hexagonal FeCo3 (P-6m2) by DFT-PBE => density of states within about 0.4 eV of the Fermi level 1.098 states/eV per atom, spin polarisation near the Fermi level -57.79 %, largest spin moment on one atom 2.475 μB
cubic V4CN3 (Pm-3m), at 7.5 GPa by revPBE => theoretical band gap 0.00 eV